Calculated properties

wurtzite AlN by HSE → calculated smallest direct gap 5.600 eV; vs measured: band gap = 6.2 eV (adamantine, 300 K)
HgZnSiSe2S2 [P-4, tetragonal], biaxially strained by -3% in the (110) plane by PBE0 → calculated smallest direct gap 2.978 eV
Na2TaNbO6 [P4/mmm], -4.5% biaxial strain in the (001) plane by PBE0@PBE → calculated smallest direct gap 4.811 eV
Ga4AlP5 [Cm, monoclinic], biaxially strained by +1% in the (001) plane by GGA-PBEsol → calculated smallest direct gap 1.555 eV